{"formula": "C4H3N5", "sg": "P21/c, No. 14", "xc": "r2SCAN+rVV10", "NN C–H separation [Å]": 1.08, "nearest-neighbour N–N distance [Å]": 1.30, "NN C–N separation [Å]": 1.32}
{"formula": "MgTi3", "sg": "P-6m2, No. 187", "xc": "r2SCAN", "magnetic moment per atom [μB/atom]": 0.00}
{"formula": "In2TaBr6", "sg": "P-1", "xc": "r2SCAN+rVV10", "NN Ta–Br separation [Å]": 2.53, "NN In–Br separation [Å]": 3.17}
{"formula": "CoAl2TeO8", "sg": "Cmmm, No. 65", "xc": "r2SCAN+U", "magnetic moment per atom [μB/atom]": 0.00}